First-principles data

r2SCAN+rVV10 gives the band of the Si-H stretch of SiH bonded to three Si (2 modes per cell) at the reacting site after the step Cl* + H* → HCl(g) (at two bonded surface atoms (Si-Cl and Si-H)) on otherwise H-passivated (110) surface of Si (supercell cross-section 1.3 nm²) (remark: the product may have lower forms) a mean harmonic wavenumber weighted by IR intensity of 2141 cm^-1, an anharmonic frequency (Morse estimate) of 2060 cm^-1 and a harmonic frequency ω of the deuterated analog (D for H) of 1539 cm^-1. r2SCAN+rVV10 gives the band of the antisymmetric N-C stretch of CH3 bonded to N (mixed with the skeletal bend at Si bonded to C, two N and O; the higher in wavenumber of 2 such; one mode per cell) at the reacting site after the step O-H* + SiMe2(NMe2)2 → O-SiMe(NMe2)2* + CH4 on α-cristobalite SiO₂(101) slab bearing 4.9 single silanols (≡Si-OH) per square nanometer of surface (supercell cross-section 1.6 nm²) (remark: such values missed their lab check in r2SCAN+rVV10; the product may have lower forms) an ω_harm of 1206 cm^-1 and a harmonic frequency ω of the deuterated analog (D for H) of 1200 cm^-1. rev-vdW-DF2 predicts that the band of the scissor of NH2 bonded to Si (2 modes per cell) at the reacting site after the step N-H* + Si(nPr)Cl3 → N-Si(nPr)Cl2* + HCl on β-Si₃N₄(0001) with NH₂ and NH coverages of 6.0 and 6.0 nm⁻² (supercell cross-section 1.5 nm²) (remark: such values missed their lab check in r2SCAN+rVV10; the product may have lower forms) has a mean harmonic wavenumber weighted by IR intensity of 1482 cm^-1.